DFT results

[r2SCAN+rVV10] (1 1 2)-oriented Fe(SO4)2 surface (C2/m, #12), top layer O, then O: outer atoms move out from slab middle (O) = 0.05 Å
[r2SCAN+rVV10] (0 0 1)-oriented AgIn2SbTe2 surface (I-4m2, #119), top layer a half-occupied layer of Ag, then Te: outer atoms move out from slab middle (Ag) = -1.43 Å
[r2SCAN+U] (1 1 0)-oriented SrFe3(PO4)3 surface (Imma, #74), top layer a half-occupied layer of Fe, then O: outer atoms move out from slab middle (Fe) = -0.60 Å
[DFT-r2SCAN] (1 0 3)-oriented YRh2Ge2 surface (I4/mmm, #139), top layer Rh, then Ge: outer atoms move out from slab middle (Rh) = -0.37 Å
[DFT-r2SCAN] Y2SiO5 (P21/c), (10-1) surface, ending in O over 2 O: outer atoms move out from slab middle (O) = -0.05 Å
[DFT-r2SCAN] (0001)-oriented CaSnIrO6 surface (P-31c, #163), top layer a half-occupied layer of Ca, then 3 O: outer atoms move out from slab middle (Ca) = -0.53 Å
[r2SCAN+U] (0 1 -1)-oriented MgV4O10 surface (P-1, #2), top layer O (out of VO), then V (out of VO) and O: outer atoms move out from slab middle (O) = -0.03 Å
[DFT-r2SCAN] AgSnO(PO4) (C2/c, #15), (1 3 0)-oriented surface, top layer 2 O, then 2 O and O: outer atoms move out from slab middle (O) = -0.18 Å
[r2SCAN+rVV10] C16H14CaN2O4 (C2/c), (11-1) surface, ending in O (out of COH2) over H, half a plane of H, CH2 (out of COH2) and C3OH: outer atoms move out from slab middle (O) = -1.17 Å
[DFT-r2SCAN] YSn2 (Cmcm), (001) surface, ending in half a plane of YSn2 over YSn2: outer atoms move out from slab middle (Y) = -0.01 Å
[r2SCAN+rVV10] (3 1 0)-oriented K2AuSb surface (Cmcm, #63), top layer a half-occupied layer of K, then Sb, a half-occupied layer of K and 2 Au: outer atoms move out from slab middle (K) = -0.32 Å
[DFT-r2SCAN] (1 0 3)-oriented Mg2Rh surface (I4/mmm, #139), top layer Mg, then Rh: outer atoms move out from slab middle (Mg) = 0.33 Å
[DFT-r2SCAN] (1 0 1)-oriented Mg4Pt3Au surface (P4/mmm, #123), top layer a half-occupied layer of Pt, then Mg and Pt: outer atoms move out from slab middle (Pt) = -0.15 Å
[DFT-r2SCAN] (1 0 0)-oriented Zn2Ge2AsP3 surface (C2, #5), top layer a half-occupied layer of P, then ZnGe: outer atoms move out from slab middle (P) = 0.07 Å
[DFT-r2SCAN] (1 0 1)-oriented Sc3Ag4 surface (I4/mmm, #139), top layer a half-occupied layer of Sc, then Ag and Sc: outer atoms move out from slab middle (Sc) = -0.16 Å
[DFT-r2SCAN] (1 0 0)-oriented W2MnB2 surface (P4/mbm, #127), top layer a half-occupied layer of Mn, then B: outer atoms move out from slab middle (Mn) = 0.14 Å